Formula & Space group & System & Functional & Remark & Conduction-band effective mass [m0] \\
\hline
ferroelectric orthorhombic hafnium oxide & - & (001) plane strained biaxially by +2% & DFT (LDA) & - & 1.75 \\
cubic ScPb$_{2}$TaO$_{6}$ & Fm$\bar{3}$m & - & RPBE & - & 0.29 \\
YScGaN3 & P3m1 & +2% uniaxial strain along [11-20] & DFT-PBE & doubtful & 0.35 \\
ZnLu$_{2}$O$_{4}$ & I4/mmm & - & DFT-PBEsol & - & 0.33 \\
W2SSe3 & - & sheet, +2% uniaxial strain in its plane, at right angles to a shortest lattice vector & DFT-r2SCAN & - & 0.31 \\
lutetium niobate & P$\bar{4}$m2 & - & DFT-PBEsol & doubtful & 0.60 \\
ordered Mg$_{0.25}$Zn$_{0.75}$Te & Cm & - & DFT-PBE & - & 0.10 \\
ordered KCl$_{0.75}$Br$_{0.25}$ & R$\bar{3}$m & (0001) plane strained biaxially by +1% & PBE+D3 & - & 0.44 \\
cubic lanthanum aluminate & - & +2.4% (001) biaxial strain, out-of-plane dimension fixed & DFT-PBE & - & 0.57 \\
La$_{3}$GeI$_{5}$ & P$\bar{1}$ & - & DFT-PBEsol & - & 0.72 \\
GaVC2 & P63mc & - & RPBE & doubtful & 1.35 \\
NaMnBi & P4/nmm & (110) plane strained biaxially by -0.75% & TASK & - & 1.29 \\